PET-MAD-S 1.6 (machine-learned potential) gives orthorhombic S3Sn5Te2 in Immm (remark: without LO-TO splitting) a highest-frequency Γ mode without LO–TO splitting of 182 cm-1.
PET-OMAD-S (machine-learned potential) gives tetragonal CdSn4Te5 in I4 (remark: without LO-TO splitting) a highest-frequency Γ mode without LO–TO splitting of 111 cm-1.
PET-OMat-S (machine-learned potential) gives tetragonal Al5ScTi4 in P4/mmm (remark: without LO-TO splitting) a highest-frequency Γ mode without LO–TO splitting of 299 cm-1.
MACE-MPA-0 (machine-learned potential) predicts that orthorhombic Al3Co2Ni2Pt in Pmm2 (remark: without LO-TO splitting) has a highest-frequency Γ mode without LO–TO splitting of 339 cm-1.
PET-OMat-S (machine-learned potential) predicts that trigonal Co2Ga2Sn in P-3m1 (remark: without LO-TO splitting) has a highest-frequency Γ mode without LO–TO splitting of 262 cm-1.
SevenNet-0 (machine-learned potential) gives Hf4Si2CP in P-3m1 (remark: without LO-TO splitting) a highest-frequency Γ mode without LO–TO splitting of 462 cm-1.
PET-MAD-S 1.6 (machine-learned potential) predicts that rhombohedral Al4As4B3Sb3 in R3m (remark: without LO-TO splitting) has a highest-frequency Γ mode without LO–TO splitting of 611 cm-1.
MACE-MPA-0 (machine-learned potential) gives hexagonal AlHfTa in P63/mmc (remark: without LO-TO splitting) a highest-frequency Γ mode without LO–TO splitting of 324 cm-1.